Calculations on the short-circuited Pt/o-Hf₀.₅Zr₀.₅O₂/Pt heterostructure (polar Pca2_1 phase, all layers (111)-oriented) (6 cation planes thick, ordered alloy, fcc Pt strained to fit the film, abrupt single-domain model, polarization counted from cubic fluorite, at the interface that the polarization points away from) with r²SCAN+rVV10 (remark: not checked against measurements; an electrode reconstructed) yield an areal density of contacts from the film's Zr to the electrode's Pt of 8.8 per nm², a shortest length of contacts from the film's Zr to the electrode's Pt of 3.09 Å and a mean length of contacts from the film's Zr to the electrode's Pt of 3.33 Å.